We ran GGA-PBEsol on NbPt in Pnma (at the lattice parameters of NbCo) and found that its average nearest-neighbor distance ⟨d$_{NN}$⟩ is 2.522 Å and its avg. 1NN shell distance (Pt site) is 2.696 Å.
When NiAuAg$_3$In in P$\bar{6}$m2 (at the lattice parameters of NiAuCu$_3$In) is calculated with r²SCAN, the average nearest-neighbor distance ⟨d$_{NN}$⟩ is 2.520 Å and the avg. 1NN shell distance (Ag site) is 2.761 Å.
When Nb4Co in Ibam (on the lattice of Zr4Co) is calculated with r²SCAN, the average nearest-neighbor distance ⟨d$_{NN}$⟩ is 2.662 Å and the avg. 1NN shell distance (Nb site) is 3.173 Å.
We ran GGA-PBEsol on Cr$_6$FePt$_5$ in Immm (at the lattice parameters of Cr$_6$FeCo$_5$) and found that its average nearest-neighbor distance ⟨d$_{NN}$⟩ is 2.251 Å and its average distance from the Pt site to its 8 nearest neighbors is 2.518 Å.
We ran r²SCAN on TaPt$_3$ in Pm$\bar{3}$m ((110) plane strained biaxially by +2%, remaining dimensions unchanged) and found that its average nearest-neighbor distance ⟨d$_{NN}$⟩ is 2.811 Å, its minimum first-shell coordination distance d$_{min}$ of Ta is 2.811 Å and its maximum distance from Ta to its first-shell neighbors is 2.867 Å.
We ran HSE on CaNb2S6 in C2/m (-3% uniaxial strain along [100], other dimensions held) and found that its average nearest-neighbor distance ⟨d$_{NN}$⟩ is 2.346 Å, its minimum first-shell coordination distance d$_{min}$ of Nb is 2.240 Å and its maximum distance from Nb to its first-shell neighbors is 2.753 Å.
When Cs$_2$CoSeSF in Cm (under uniaxial strain of +2% in the [11$\bar{2}$0] direction, other dimensions fixed) is calculated with HSE, the average nearest-neighbor distance ⟨d$_{NN}$⟩ is 2.661 Å, the minimum first-shell coordination distance d$_{min}$ of Co is 2.403 Å and the maximum distance from Co to its first-shell neighbors is 2.480 Å.
We ran GGA-PBEsol on MoO$_3$ in P$\bar{4}$2$_1$m (remark: doubtful) and found that its average nearest-neighbor distance ⟨d$_{NN}$⟩ is 1.758 Å.
We ran GGA-PBEsol on MoRuCo2 in I4/mmm (on the lattice of TaRuCo2) and found that its average nearest-neighbor distance ⟨d$_{NN}$⟩ is 2.607 Å and its average distance from the Mo site to its 12 nearest neighbors is 2.608 Å.
When BaAs$_3$ in C2/m (under uniaxial strain of +2% in the [001] direction, other dimensions fixed) is calculated with r²SCAN, the average nearest-neighbor distance ⟨d$_{NN}$⟩ is 2.666 Å, the minimum first-shell coordination distance d$_{min}$ of Ba is 3.293 Å and the maximum distance from Ba to its first-shell neighbors is 3.812 Å.
We ran GGA-PBEsol on LaOs2 in Fd-3m (on the lattice of UOs2) and found that its average nearest-neighbor distance ⟨d$_{NN}$⟩ is 2.782 Å and its average distance from the La site to its 16 nearest neighbors is 3.118 Å.
When NaLaZr$_2$O$_6$ in P4/mmm (at the lattice parameters of NaLaTi$_2$O$_6$) is calculated with r²SCAN, the average nearest-neighbor distance ⟨d$_{NN}$⟩ is 2.086 Å and the average distance from the Zr site to its 6 nearest neighbors is 1.958 Å.
We ran r²SCAN on Ca$_2$BiI in R$\bar{3}$m (at the lattice parameters of Sr$_2$BiI) and found that its average nearest-neighbor distance ⟨d$_{NN}$⟩ is 3.359 Å and its average distance from the Ca site to its 6 nearest neighbors is 3.475 Å.
When V$_4$CoSe$_8$ in C2/m (at the lattice parameters of Ti$_4$CoSe$_8$) is calculated with r²SCAN, the average nearest-neighbor distance ⟨d$_{NN}$⟩ is 2.458 Å and the average distance from the V site to its 6 nearest neighbors is 2.550 Å.
When V$_4$Au in Fmmm (at the lattice parameters of Ta$_4$Au) is calculated with r²SCAN, the average nearest-neighbor distance ⟨d$_{NN}$⟩ is 2.641 Å and the average distance from the V site to its 14 nearest neighbors is 3.007 Å.
We ran HSE06+D3 on W3Se3S2Te in Cm (+2.25% shear strain between [100] and [010]) and found that its average nearest-neighbor distance ⟨d$_{NN}$⟩ is 2.462 Å, its minimum first-shell coordination distance d$_{min}$ of Se is 2.504 Å and its maximum distance from Se to its first-shell neighbors is 2.536 Å.